First-principles data

Compound & Space group & Method & Reuss bulk modulus at 300 K by a learned potential [GPa] \\
\hline
AgZn2GaSe4 & I-42m, No. 121 & a learned potential, Reuss's bound at 300 K, on a structure that the potential relaxed and DFT didn't & 64.4 \\